[HSE06] Ta3PoI7 (P3m1): theoretical energy gap = 1.1 eV
[r2SCAN] ThFeCo4 (P-6m2): enthalpy of formation = 0.0 eV per atom
[HSE06] CaFe2O4-type SrSm2O4: density = 6.91 g cm⁻³, formation energy with respect to competing phases = 26 meV atom⁻¹
[r2SCAN+U+rVV10] CsNiICl2 (P4/mmm): volume = 28 Å³ per atom